Formula & Space group & Method & Remark & Formation enthalpy [eV/atom] & measured \\
\hline
cubic VMo & #227 & PBEsol & - & -0.11 & - \\
TaMo5W3 & Imm2 & SevenNet-0 (machine-learned potential) & - & -0.10 & - \\
monoclinic ordered Mg$_{0.25}$Zn$_{0.75}$Se$_{0.25}$Te$_{0.75}$ & #8 & r²SCAN+D3(BJ) & doubtful: it includes the strain energy of another functional's geometry & -0.70 & - \\
monoclinic Cd$_{2}$Hg$_{4}$S$_{3}$Se$_{3}$ & #8 & PBEsol & - & -0.33 & - \\
orthorhombic MgNi$_{5}$ & #65 & PET-OMat-S (machine-learned potential) & - & -0.05 & - \\
orthorhombic Sc$_{4}$Ni$_{8}$Pt$_{8}$ZnAu$_{3}$ & #42 & PET-OMat-S (machine-learned potential) & - & -0.57 & - \\
Y5SiSe5 & C2/m & SevenNet-l3i5 (machine-learned potential) & - & -1.73 & - \\
orthorhombic LaCN$_{2}$F & #63 & PBEsol & - & -1.73 & - \\
InAl3P2Sb2 & Cmm2 & HSE06 & doubtful: it includes the strain energy of another functional's geometry & -0.37 & - \\
tetragonal ordered Ti$_{2}$Pt$_{2}$Al$_{0.5}$In$_{0.5}$Sb & #82 & vdW-DF2 & doubtful: it includes the strain energy of another functional's geometry & -0.60 & - \\
orthorhombic CuAlSSe & #40 & LDA & doubtful: it includes the strain energy of another functional's geometry & -0.71 & - \\
trigonal Ba$_{3}$YHf$_{2}$O$_{9}$ & #164 & MACE-MPA-0 (machine-learned potential) & - & -3.32 & - \\
rhombohedral Nb$_{2}$Ta$_{3}$Al & #166 & mBEEF & - & 0.01 & - \\
tetragonal ordered Ba$_{0.5}$Sr$_{0.5}$InAlTe$_{4}$ & #89 & WC & doubtful: it includes the strain energy of another functional's geometry & -0.78 & - \\
tetragonal Co$_{4}$Pt$_{5}$Ni & #123 & MACE-MPA-0 (machine-learned potential) & - & -0.09 & - \\
monoclinic Hf$_{2}$Zr$_{2}$S$_{3}$O$_{3}$ & #8 & MS-PBEl & doubtful: it includes the strain energy of another functional's geometry & -2.15 & - \\
orthorhombic CrMo$_{2}$Co$_{5}$ & #65 & PET-OMat-S (machine-learned potential) & - & 0.03 & - \\
rhombohedral Au$_{3}$Cu & #166 & WC & doubtful: it includes the strain energy of another functional's geometry & 0.02 & Au3Cu (phase not stated): formation enthalpy -16.1 kJ/mol, or -0.0417 eV/atom (298 K) \\
CaZnSi2N4 & I-4 & MACE-MPA-0 (machine-learned potential) & - & -1.01 & - \\
tetragonal Rb$_{2}$MgMnF$_{6}$ & #123 & mBEEF & not the ground state & -3.25 & - \\
hexagonal Zr$_{4}$InGeN$_{2}$ & #187 & WC & doubtful: it includes the strain energy of another functional's geometry & -1.38 & - \\
LaZr8 & I4/mmm & r²SCAN+SOC & - & 0.11 & - \\
SrRuSn3 & I4mm & PBEsol & - & -0.38 & - \\
AgPbAsS3 & P21/c & SCAN & doubtful: it includes the strain energy of another functional's geometry & -0.34 & - \\